{"compound": "amorphous InGaZnO4 with a low mass density of 4.75 g cm⁻³", "system": "O atom (bonded to 2 In and 1 Ga; 2.97 Å from the defect) at interstitial H (charge -1; as a hydroxyl; nearest metals Ga at 2.3 Å, Zn at 2.4 Å, In at 2.6 Å, Zn at 2.9 Å and In at 3.0 Å)", "method": "r2SCAN meta-GGA", "remark": "not checked against measurements; a learned potential made the glass; metals trap two of the electrons, and in HSE06 such forms are almost never as stable as charge +1; without the cell's charged background, about 0.2 eV higher per unit of positive charge; with the core hole its sign may differ", "initial-state ΔBE(O 1s) vs. the O mean in the defect-free film [eV]": 0.26, "ΔEB(O 1s, initial state) with respect to the same site in the defect-free cell [eV]": -0.52}